When Cs₂O₁₂W₃Zr in C2, No. 5 is calculated with r2SCAN, the shortest W–O bond length is 1.79 Å, the shortest Zr–O bond length is 2.08 Å and the shortest Cs–O bond length is 3.13 Å.
We ran r2SCAN on half-Heusler DyPtSb and found that its shortest Dy–Pt bond length is 2.84 Å and its shortest Pt–Sb bond length is 2.84 Å.
When As₂La₂Mg in P4/mbm, No. 127 is calculated with r2SCAN+rVV10, the shortest La–As bond length is 2.96 Å and the shortest Mg–As bond length is 2.98 Å.
When CoN₂Se₂ in C2/m, No. 12 is calculated with r2SCAN+rVV10, the distance between nearest nitrogen atoms is 1.09 Å and the shortest Co–Se bond length is 2.36 Å.
We ran r2SCAN on MgZr₅ in Cmmm, No. 65 and found that its shortest Mg–Zr bond length is 3.17 Å and its distance between nearest zirconium atoms is 3.18 Å.
When Fe₃MnNb₂ in R3̄m, No. 166 is calculated with r2SCAN, the distance between nearest iron atoms is 2.43 Å, the shortest Mn–Fe bond length is 2.46 Å and the shortest Nb–Mn bond length is 2.84 Å.
When CCo₂FeSc in P4/mmm, No. 123 is calculated with r2SCAN, the shortest Co–C bond length is 1.92 Å, the shortest Fe–C bond length is 1.92 Å and the shortest Sc–Co bond length is 2.71 Å.
When Ba₄LaO₁₂Pu₃ in Im3̄m, No. 229 is calculated with r2SCAN, the shortest Pu–O bond length is 2.10 Å, the shortest La–O bond length is 2.33 Å and the shortest Ba–O bond length is 3.13 Å.
We ran r2SCAN+rVV10 on BiGaMg in F4̄3m, No. 216 and found that its shortest Mg–Bi bond length is 2.95 Å and its shortest Mg–Ga bond length is 2.95 Å.
We ran r2SCAN on B₂BrLaO₄ in P1̄, No. 2 and found that its shortest B–O bond length is 1.33 Å, its shortest La–O bond length is 2.41 Å and its shortest B–Br bond length is 2.98 Å.
We ran r2SCAN+rVV10 on Cl₆LiPuSc in P3̄1c, No. 163 and found that its shortest Sc–Cl bond length is 2.51 Å, its shortest Li–Cl bond length is 2.54 Å and its shortest Pu–Cl bond length is 2.83 Å.
We ran r2SCAN on Pd6Cu3Ag2 in R-3m and found that its shortest Pd–Cu bond length is 2.61 Å, its distance between nearest silver atoms is 2.76 Å and its distance between nearest palladium atoms is 2.76 Å.
When FeNiPt₂ in P4/mmm, No. 123 is calculated with r2SCAN, the shortest Fe–Pt bond length is 2.65 Å and the shortest Ni–Pt bond length is 2.65 Å.
When LiBaLaTe3 in Cmcm is calculated with r2SCAN+rVV10, the shortest Li–Te bond length is 2.76 Å, the shortest La–Te bond length is 3.19 Å and the shortest Ba–Te bond length is 3.48 Å.
When As₂K₂O₆Zr in P3̄m1, No. 164 is calculated with r2SCAN, the shortest As–O bond length is 1.76 Å, the shortest Zr–O bond length is 2.09 Å and the shortest K–O bond length is 2.86 Å.
We ran r2SCAN on Au₈Bi₃Ca in R3m, No. 160 and found that its distance between nearest gold atoms is 2.79 Å, its shortest Au–Bi bond length is 3.23 Å and its shortest Ca–Au bond length is 3.28 Å.
We ran r2SCAN on Al₅Au₃La₂ in Ibam, No. 72 and found that its shortest Au–Al bond length is 2.54 Å and its shortest La–Al bond length is 3.25 Å.
When K5TlCl6 in C2/m is calculated with r2SCAN+rVV10, the shortest K–Cl bond length is 3.08 Å and the shortest Tl–Cl bond length is 3.18 Å.
We ran r2SCAN on YPd2Al in R-3m and found that its shortest Pd–Al bond length is 2.61 Å and its shortest Y–Pd bond length is 2.91 Å.
When AlIrSi₂Sr in I4̄m2, No. 119 is calculated with r2SCAN, the shortest Al–Si bond length is 2.48 Å, the shortest Ir–Si bond length is 2.48 Å and the shortest Sr–Si bond length is 3.16 Å.
When YPaN2Se in I4mm is calculated with r2SCAN, the shortest Pa–N bond length is 2.17 Å, the shortest Y–N bond length is 2.29 Å and the shortest Y–Se bond length is 3.35 Å.
We ran r2SCAN on Ce₃LaN₆Pm₂ in C2/m, No. 12 and found that its shortest Ce–N bond length is 2.48 Å, its shortest Pm–N bond length is 2.57 Å and its shortest La–N bond length is 2.63 Å.
We ran r2SCAN+rVV10 on AgAu2F8 in P-1 and found that its shortest Au–F bond length is 1.91 Å and its shortest Ag–F bond length is 2.09 Å.
We ran r2SCAN on Cu₂Ge₂Nd in I4/mmm, No. 139 and found that its shortest Cu–Ge bond length is 2.44 Å and its shortest Nd–Ge bond length is 3.18 Å.